Calculated properties

At the DFT (r2SCAN) level, AgIn(SeO4)2 (C2/m, No. 12) shows a total magnetic moment per atom of 0.0 Bohr magnetons per atom.
According to DFT-PBEsol, PbPd2O4 (I41/a, No. 88) has a total magnetic moment per atom of 0.0 Bohr magnetons per atom.
According to DFT (r2SCAN), Y2Sc2Ga2O (I4/mmm) has a total magnetic moment per atom of 0.0 Bohr magnetons per atom.
At the DFT (r2SCAN) level, pyrochlore Y2Mo2O7 shows a total magnetic moment per atom of 0.4 Bohr magnetons per atom.